Q: What does rev-vdW-DF2 give for ZrSSe(S-Zr-Se)/ZrS2 in AbC AbC stacking, ZrSSe on top and its atoms listed from the bottom (sites lettered from the bottom, anions in capitals, strained to a common lattice) (remark: not checked against measurements)?
A: The energy of the valence band top measured from the vacuum level above is -5.953 eV and the CBM energy referenced to the top-surface vacuum level is -5.498 eV.

Task: estimate the HSE06 on r2SCAN+rVV10 geometries result for a bilayer of GaSe-type Ga2SSe (S-Ga-Ga-Se from the bottom) on SnS2 in AbC BaaB stacking (sites lettered from the bottom, anions in capitals, strained to a common lattice) (remark: not checked against measurements).
Answer: energy of the top of the valence band measured from the vacuum level on the upper side, at 0.24 of the distance from Γ to K -6.381 eV, VBM weight on layer 1 from the bottom 7 %, VBM weight on layer 2 from the bottom 93 %, conduction band edge at M with respect to the vacuum level above the slab -4.771 eV, CBM weight on layer 1 from the bottom 99 % and CBM weight on layer 2 from the bottom 1 %